DFT results

At the DFT-HSE06 level, an O vacancy with added H near the interface of SiO2 on the polar faces of GaN (depth 0.7 Å in a-SiO2 from interface 1 with the Ga face (0001) of GaN) (remark: one site in one model; a metastable level; includes a wider rearrangement of the stack; this method missed its lab check) shows a Fermi level position above the GaN VBM where the stable charge state changes between 0 and -1 of 2.39 eV.
At the DFT-HSE06 level, a Ga vacancy near the interface of Al2O3 on GaN(0001) (4.2 Å deep in GaN from interface 2, the N-polar (000-1) face of GaN in contact with Al2O3, 4-fold N coordinated) (remark: one site in one model; the defect moves or rebonds away from this site; includes a wider rearrangement of the stack; not converged with the cell's size; this method missed its lab check) shows a Fermi level position above the GaN VBM where the stable charge state changes between +3 and 0 of 1.06 eV, a thermodynamic transition level (+3/0), energy below the conduction band edge of GaN of 2.15 eV, a +3/0 trap level above the valence band edge of amorphous Al2O3 of 2.54 eV and a (+3/0) charge transition level below the CBM of amorphous Al2O3 of 2.90 eV.